Simulation summary

Ca2FeNi3P4 (No. 115) by r2SCAN (remark: metallic, and in good metals electrons carry most of the heat) -> ratio of bulk modulus to shear modulus 1.96, longitudinal acoustic velocity 6.22 km s⁻¹, S-wave velocity V_S 3.42 km s⁻¹, average sound velocity 3.82 km s⁻¹, Debye characteristic temperature 465 K, lower limit of lattice thermal conductivity 1.2 W/mK
CsAgCo2Cl8 (No. 1) by HSE06 -> largest absolute integrated magnetization in any Co atomic sphere 2.91 Bohr magnetons, largest absolute integrated magnetization in any Cl atomic sphere 0.17 Bohr magnetons
LuPb3 (Pm-3m) by r2SCAN -> density of states at the Fermi level with spin-orbit coupling 0.66 per eV per atom
BaCu2Al3 (P6/mmm) by r2SCAN -> minimum Cu–Al interatomic distance 2.64 angstrom, minimum Ba–Cu interatomic distance 3.27 angstrom
Cs2WBr2Cl4 (I4/mmm) by r²SCAN+U+rVV10 -> W spin moment magnitude (with SOC) 1.22 Bohr magnetons
AgIn3As2S2 (No. 115) by r²SCAN+rVV10 -> E above hull 42 meV/atom, cohesive energy (E_coh) 3.36 eV atom⁻¹, density ρ 5.29 g/cm^3
Ba2Mg4AgIn3 (No. 115) by r2SCAN -> resistivity–mean free path product along the worst axis 41.9 ×10⁻¹⁶ Ω m²
Rb2LiLuSb2 (Ibam) by r²SCAN + SOC -> SOC-induced valence-band spin splitting 0.00 meV, valence-band spin-splitting strength α_v 0.00 eV Å, spin splitting of the conduction band 0.00 meV, coefficient α of the linear-in-k spin splitting in the conduction band 0.00 eV Å